First-principles data

At the r2SCAN ΔSCF on r2SCAN+rVV10 geometries level, a surface Hf atom (bonded to 6 O and H; 1.1 Å below the adsorbate-free surface's top heavy atom) beside reacted B2H6 (rearranged) on hydroxyl-covered monoclinic HfO2(001) with a bridging OH density of 7.6 × 10¹⁴ cm⁻² (surface concentration Γ = 0.95 nm⁻²) (remark: its lab check passed, but had no case like this; other products may be lower; less sure for a transition metal in a compound) shows an EB(Hf 4f7/2) − EB(substrate Hf 4f7/2) of 0.27 eV, an initial-state Hf 4f7/2 chemical shift referenced to the substrate signal of 0.12 eV and a final-state contribution to the Hf 4f7/2 core-level shift relative to the substrate peak of 0.15 eV.